DFT results

Compound	Space group	System	Method	Remark	Result
bare, unpassivated amorphous InGaZnO4	-	surface O atom (bonded to Ga, Zn and In; 2.0 Å below the surface's top heavy atom)	r2SCAN on r2SCAN+rVV10 geometries	one small patch, and a learned potential made the glass	O Bader charge (ground state) -1.25 e; Bader charge of O with the core hole (hole charge included) -0.77 e
α-quartz silicon dioxide	P3_221	C_Si-H_i, defect charge of +1	DFT (r2SCAN)	-	Bader charge on a single O atom at 1.2 Å from the defect centre -1.47 e; Bader charge on a single O atom at 1.6 Å from the defect centre -1.37 e; Bader charge on a single O atom at 2.0 Å from the defect centre -1.38 e; Bader charge on a single O atom at 2.2 Å from the defect centre -1.35 e; Bader charge on a single Si atom at 2.8 Å from the defect centre 3.23 e; Bader charge on a single Si atom at 2.9 Å from the defect centre 3.23 e